- aqueous [ReO3(H3SiO4)(H2O)2], distorted octahedral, singlet, ligand bound by 1 O, protonated at O ×3; ligand, in any protonation state: silicate: ωB97M-V/SMD//B3LYP-D4 with no outer waters HOMO energy -11.028 eV, lowest unoccupied MO energy (orbital may be spatially diffuse) -0.411 eV, implicit-solvent free energy of solvation -170.5 kJ mol⁻¹, dipole moment μ 13.52 D